First-principles data

RPBE//rev-vdW-DF2 predicts that CH2CHC adsorbed on the Si-terminated (10-11) surface of hexagonal MoSi2 (remark: the same calculation in rev-vdW-DF2 missed its lab check) has an energy of formation from CH4(g) and H2(g) of 4.08 eV.
transition-state theory on rev-vdW-DF2//r2SCAN+rVV10 gives tetrakis(dimethylamido)hafnium adsorbed on a full inhibitor layer of ethanol (bound by EtOH + OH* → C2H5O* + H2O; 4.7 per nm²) on amorphous Ta2O5 surface with an OH density of 4.7 nm⁻² (cell footprint 1.27 nm², gas pressure set to 10 Pa) (remark: not checked against measurements; one patch of a glass that a learned potential made; the slab has a lower form; with estimated vibrations) a common logarithm of the fraction of sites occupied by the intact molecule at equilibrium at 250 °C, disregarding reactions of -12.8.
transition-state theory on r2SCAN+rVV10 predicts that the reaction MoO2Cl2 → MoO2Cl* + Cl* on bare W(110) slab (cell footprint 1.13 nm², gas pressure set to 10 Pa) (remark: this method missed its lab check on sticking probabilities; an upper limit; no saddle was found; the adsorbed molecule has a nearly broken bond) has a log10 of the net rate per site in s⁻¹ at 150 °C, for this reaction in the absence of competing ones of 4.3, a log10 of the net rate per site in s⁻¹ at 250 °C, for this reaction in the absence of competing ones of 4.2, a log10 of the net rate per site in s⁻¹ at 350 °C, for this reaction in the absence of competing ones of 4.2 and a log10 of the net rate per site in s⁻¹ at 450 °C, for this reaction in the absence of competing ones of 4.1.
LAK on r2SCAN geometries gives a Ga atom (bonded to 4 O; 3.33 Å from the defect) at interstitial H (charge -1; as H on metal; nearest metals Ga at 1.6 Å, Ga at 2.1 Å, Ga at 3.0 Å, Ga at 3.1 Å and Zn at 3.3 Å) in amorphous Ga-Zn oxide (Ga:Zn = 5:1) (remark: such values missed their lab check; a learned potential made the glass; usually not the lowest form at this charge; includes a lasting rearrangement of the glass) a ⁷¹Ga QCC (C_Q) of -15.3 MHz.